{"formula": "ScFe₆Ge₄(011̄2) slab", "sg": "No. 166", "case": "Ge-terminated, with 2 Fe beneath", "xc": "r²SCAN", "specific surface energy [J m-2]": 1.4}
{"formula": "delta′-Ti₂N(1 1 0) slab", "case": "terminated by half a plane of Ti₂N, with Ti₂N beneath", "xc": "r²SCAN", "specific surface energy [J m-2]": 2.8}
{"formula": "TaMoO₄(1 0 0) slab", "sg": "No. 109", "case": "O-terminated, with TaMoO₂ beneath", "xc": "r²SCAN+U", "specific surface energy [J m-2]": 0.3}
{"formula": "CaC2-type BaO₂(1 0 5) slab", "case": "terminated by half a plane of BaO₂, with BaO₂ beneath", "xc": "r²SCAN", "specific surface energy [J m-2]": 0.6}
{"formula": "V₃Cr₂Ga(1 0 1) slab", "sg": "No. 123", "case": "VCr-terminated, with VGa beneath", "xc": "r²SCAN", "specific surface energy [J m-2]": 2.4}
{"formula": "Ba₂Ca₃Mg₂(1 1 0) slab", "sg": "No. 65", "case": "Ca-terminated, with Ba beneath", "xc": "r²SCAN", "specific surface energy [J m-2]": 0.5}
{"formula": "AuGaTe2", "sg": "Ibam", "case": "(010) surface, ending in Te over AuGa", "xc": "r²SCAN+rVV10", "specific surface energy [J m-2]": 0.2}
{"formula": "Fe3B4", "sg": "Immm", "case": "(112) surface, ending in B over FeB", "xc": "r²SCAN", "specific surface energy [J m-2]": 1.9}
{"formula": "Ba3Au4Ga4", "sg": "Immm", "case": "(010) surface, ending in Ba3Au4Ga4 over Ba3Au4Ga4", "xc": "r²SCAN", "specific surface energy [J m-2]": 0.7}
{"formula": "Zr₄CN(1 1 0) slab", "sg": "No. 109", "case": "terminated by 2 Zr, with CN beneath", "xc": "r²SCAN", "specific surface energy [J m-2]": 2.5}
{"formula": "CaCu2F8", "sg": "I422", "case": "(112) surface, ending in F over 2 F", "xc": "r²SCAN", "specific surface energy [J m-2]": 0.3}
{"formula": "CaNi₃(011̄2) slab", "sg": "No. 166", "case": "terminated by 3 Ni, with Ca beneath", "xc": "r²SCAN", "specific surface energy [J m-2]": 1.5}
{"formula": "NiSi₂P₃(0 1 0) slab", "sg": "No. 44", "case": "SiP-terminated, with NiP beneath", "xc": "r²SCAN", "specific surface energy [J m-2]": 1.0}
{"formula": "InMo6S8", "sg": "R-3", "case": "(11-20) surface, ending in S over S", "xc": "r²SCAN", "specific surface energy [J m-2]": 0.5}
{"formula": "Ba5Se4S", "sg": "Immm", "case": "(105) surface, ending in Ba5Se4S over Ba5Se4S", "xc": "r²SCAN+rVV10", "specific surface energy [J m-2]": 0.4}
{"formula": "CuGa₃As₂Se₂(1 1 4) slab", "sg": "No. 115", "case": "CuGa₃As₂Se₂-terminated, with CuGa₃As₂Se₂ beneath", "xc": "r²SCAN", "specific surface energy [J m-2]": 0.6}